DFT results

Cu3TaTe4(100)/BaSnO3(110) junction, lattice match 3
functional: r2SCAN+rVV10
work of separation (WoS): 0.663 J m⁻²
shortest nearest-neighbour distance across the interface: 1.89 angstrom
interface dipole: -0.0950 eV

Fm-3m Mg2Si(110) on Cmc21 ZrGeTe4(010), fit 2
functional: r2SCAN+rVV10
work of separation (WoS): 0.457 J m⁻²
shortest nearest-neighbour distance across the interface: 2.54 angstrom
interface dipole: -0.749 eV

LaCuO3(11-20)/Au(111) junction
functional: r2SCAN+rVV10
work of separation (WoS): 1.37 J m⁻²
shortest nearest-neighbour distance across the interface: 2.12 angstrom
contact potential difference Φ(LaCuO3) − Φ(Au): 0.861 eV

Ru4Si3(001)/Cu(111) junction
functional: r2SCAN+rVV10
work of separation (WoS): 3.35 J m⁻²
shortest nearest-neighbour distance across the interface: 2.26 angstrom
contact potential difference Φ(Ru4Si3) − Φ(Cu): -0.408 eV

Fm-3m TiN(100) on F-43m CdS(100)
functional: r2SCAN+rVV10
remark: this method failed a lab check: work of separation
work of separation (WoS): 0.857 J m⁻²

P63/mmc InGaO3(11-20) on P-4m2 AlInAs2(100) [zincblende (110)]
functional: r2SCAN+rVV10
work of separation (WoS): 1.86 J m⁻²
shortest nearest-neighbour distance across the interface: 1.71 angstrom
interface dipole: -0.869 eV

ZnGeO3(0001)/Al4C3(0001) junction
functional: r2SCAN+rVV10
work of separation (WoS): 0.969 J m⁻²
shortest nearest-neighbour distance across the interface: 2.06 angstrom
interface dipole: 0.451 eV

Co2MnGe(100)/AlGaAs2(001) [zincblende (100)] junction, lattice match 3
functional: r2SCAN+rVV10
remark: this method failed a lab check: work of separation
work of separation (WoS): 2.25 J m⁻²

Cmce LaOS(201) on Fm-3m AgBr(100)
functional: r2SCAN+rVV10
work of separation (WoS): 0.716 J m⁻²
shortest nearest-neighbour distance across the interface: 2.26 angstrom
interface dipole: -0.153 eV

LaTaO4(001)/NaMgF3(001) junction
functional: r2SCAN+rVV10
work of separation (WoS): 1.00 J m⁻²
shortest nearest-neighbour distance across the interface: 2.21 angstrom
interface dipole: -0.200 eV

Pm-3m KMgH3(110) on P-3m1 BaMg2Bi2(10-11)
functional: r2SCAN+rVV10
work of separation (WoS): 0.775 J m⁻²
shortest nearest-neighbour distance across the interface: 1.83 angstrom
interface dipole: -0.135 eV

Pmmn RuB2(001) on P6/mmm La10Si8O3(10-10)
functional: r2SCAN+rVV10
work of separation (WoS): 3.68 J m⁻²
shortest nearest-neighbour distance across the interface: 2.45 angstrom
contact potential difference Φ(RuB2) − Φ(La10Si8O3): 0.543 eV